First-principles data

Crystal  Space group  Functional  E$_{form}$ [eV per atom]
tetragonal Ga$_6$NiCe  No. 123  DFT (r2SCAN)  -0.49